Computed values

* hcp Ba (space group P63/mmc), neutral He interstitial, 36-atom cell: DFT (r2SCAN) maximum displacement of a host atom from its unrelaxed position 0.132 Å
* CuBa₂O₂F₂ (space group I4/mmm): DFT (r2SCAN) unit-cell parameter a 3.913 Å, c lattice constant 14.61 Å, theoretical density 6.062 g/cc, mean nearest-neighbor separation 2.385 Å, average bond length from Cu to its 4 closest atoms 1.956 Å
* GeBi₂S₂Te₂ (space group R3m), cadmium substituting for bismuth (Cd(Bi)) (site 1 of 2), 1 in 8: r2SCAN+rVV10 unit-cell parameter a 4.124 Å, c lattice constant 39.81 Å, doped-site bond distance d_avg, averaged over the 6 nearest neighbours 2.896 Å, change in cell volume per atom -1.144 %
* MgAl2O4 (space group I41/amd), Cr substituting for Al, 1 in 8: B3LYP calculated largest energy gap near the Fermi level 5.620 eV, calculated gap between the highest occupied and lowest unoccupied levels 5.620 eV, total spin magnetic moment of the cell 3 Bohr magnetons, largest atomic spin magnetic moment 2.850 Bohr magnetons